Simulation summary

vdW-DF2 gives the (010) surface of Bi2SSe2 in Pnma (8.1 Å film) (remark: doubtful: it includes the strain energy of another functional's geometry) a surface energy of 0.3 J/m2.
DFT (PBEsol) gives the BeP2Sr2 (100) surface in Cmc21, #36 (3.9 Å film) a surface energy of 0.7 J/m2.
r2SCAN meta-GGA predicts that the (110) surface of LiTaIrAl in F-43m (6.5 Å film) has a surface energy of 2.4 J/m2.
r2SCAN+SOC gives the (001) surface of BaY3Ru in Pmma (6.6 Å film) a surface energy of 0.6 J/m2.
HSE06 hybrid DFT predicts that the calcium nitride (11-20) surface in P-3m1, #164 (9.6 Å film) has a surface energy of 1.0 J/m2.
N12 predicts that the Pb2SSe2Sn (100) surface in Imm2, #44 (6.3 Å film) (remark: doubtful: it includes the strain energy of another functional's geometry) has a surface energy of 0.4 J/m2.
DFT (PBEsol) gives the ordered Mg0.25Hg0.25Zn0.5Te (11-20) surface in P3m1, #156 (8.8 Å film) a surface energy of 0.2 J/m2.
HSE12 predicts that the MgO4SnZn2 (010) surface in Cm, #8 (8.4 Å film) (remark: doubtful: it includes the strain energy of another functional's geometry) has a surface energy of 0.5 J/m2.